Calculated properties

formula & space group & system & theory & remark & resonant frequency of phonon–defect scattering [THz] \\
\hline
wurtzite AlN & P63mc & Sb on Al's site, charge -2 & HSE06 (partly with r2SCAN force constants) + T-matrix & not checked against measurements; the defect's scattering is probably a little low; a weak resonance can come from the cell's size; from a small supercell, whose images affect the defect strongly & 2.3 \\
wurtzite gallium nitride & No. 186 & La-for-Ga substitution, charge state q = 0 & PBEsol (partly with r2SCAN force constants) + T-matrix & not checked against measurements; from a small supercell, whose images affect the defect strongly & 2.5 \\
C & Fd-3m & Al on C's site, charge -1 & r2SCAN + T-matrix & not checked against measurements & 12 \\
diamond cubic Si & Fd-3m & Pt on Si's site, charge +1, 1 unpaired electron & PBEsol (partly with r2SCAN force constants) + T-matrix & not checked against measurements; leaves out scattering by the defect's spin or reorientation; rough, as its electronic state depends on the k-points & 1.7 \\